Computed values

Fe4Pt6CoNi (P4/mmm), 1 + 1 superlattice
functional: r2SCAN+rVV10
magnetization M: 1.49 μB/atom

FeNiGe$_2$ (P6/mmm), 2:2 superlattice
functional: DFT-PBEsol
magnetization M: 0.33 μB/atom

Rb$_2$TiCl$_5$ (P4/mmm)
functional: rMS-RPBEl
magnetization M: 0.12 μB/atom

NaFeF$_3$ (Cmcm)
functional: DFT-HSE06
magnetization M: 0.80 μB/atom

FePtCo$_2$Mn$_4$Pd$_4$ (P1), 2:2 superlattice
functional: DFT-HSE06
remark: not the ground state
magnetization M: 2.12 μB/atom

Mo$_3$MnSn$_2$C$_2$ (P3m1)
functional: DFT-PBEsol
magnetization M: 0.13 μB/atom

LiSmTeSe (R$\bar{3}$m), 2:2 superlattice
functional: DFT-PBEsol
magnetization M: 1.26 μB/atom

ScTiAu2 (Pmm2), 1 + 1 superlattice
functional: AM05
magnetization M: 0.05 μB/atom

Cr$_2$Co$_2$AlGa (Amm2), 1:1 superlattice
functional: DFT-PBEsol
magnetization M: 0.03 μB/atom

TaVMo2Mn2Ge2 (P-4m2), 1 + 1 superlattice
functional: TM
remark: doubtful
magnetization M: 0.48 μB/atom

Mn$_2$Cu$_5$Ni$_5$ (Pmc2$_1$), 2:2 superlattice
functional: DFT-HSE06
magnetization M: 1.05 μB/atom

Fe3Cd (Pm-3n)
functional: DFT-PBEsol
magnetization M: 1.78 μB/atom

NdCo₂Cd (Pmma)
functional: DFT-PBEsol
magnetization M: 1.39 μB/atom

RhCo$_4$ (I4/m)
functional: DFT-r2SCAN
magnetization M: 1.67 μB/atom

Ce2Se2BrCl (P-4m2), 1 + 1 superlattice
functional: DFT-r2SCAN
magnetization M: 0.33 μB/atom

CoCu$_3$ (I4/mmm)
functional: DFT-HSE06
magnetization M: 0.49 μB/atom

MnCoFe2Al8 (P4/mmm), 1 + 1 superlattice
functional: DFT-r2SCAN
magnetization M: 0.25 μB/atom

EuHCl (P4/nmm)
functional: WC
magnetization M: 2.33 μB/atom

LaYCo$_2$Bi$_4$ (P4/nmm), 2:2 superlattice
functional: DFT-PBEsol
magnetization M: 0.21 μB/atom

Ru$_2$NiPt$_8$Au (Pmm2), 1:1 superlattice
functional: DFT-r2SCAN
magnetization M: 0.55 μB/atom

WRh2Co (Ama2)
functional: HISS
magnetization M: 0.40 μB/atom

ReWTe$_4$ (P$\bar{6}$m2), 1:1 superlattice
functional: DFT (LDA)
magnetization M: 0.00 μB/atom

Mn₄FeCoGe₂ (P4̄m2, no. 115), 1/1 superlattice
functional: DFT-r2SCAN
remark: doubtful: the run may have ended in a false, metastable or unconverged electronic or spin state
magnetization M: 2.13 μB/atom

TiNi4 (R-3m)
functional: DFT-r2SCAN
magnetization M: 0.42 μB/atom